First-principles data

r2SCAN+rVV10 predicts that SiMe4 adsorbed on bare Co(0001) (coverage 1.19 per nm², intact) has a shortest adsorbate-surface H(ads)···Co(surf) contact (non-bonded) of 2.35 Å and a largest change in C-H bond length on adsorption of 0.010 Å.